Task: estimate the r2SCAN result for potassium metagallate [R-3m].
Answer: enthalpy of formation -1.90 eV per atom

Q: What does strained cells' stresses (r²SCAN) give for Cu2MgSnS4 [Pmn21] (temperature: 300, bands: hse06, carriers: holes, doping: 19)?
A: The longitudinal modulus M passed to AMSET is 105 GPa.